Calculated properties

compound, system, method, result
gaseous Et2S2, name: diethyl disulfide, ωB97M-V without VV10//ωB97X-D3(BJ), μ 2.02 D
gaseous InOBr, name: bromooxoindium, ωB97M-V without VV10//ωB97X-D3(BJ), μ 3.83 D
gaseous BHCl2, name: dichloroborane, ωB97M-V without VV10//ωB97X-D3(BJ), μ 0.48 D
gaseous BCl2CH2CH3, -, ωB97X-D3(BJ), dipole moment μ 1.57 D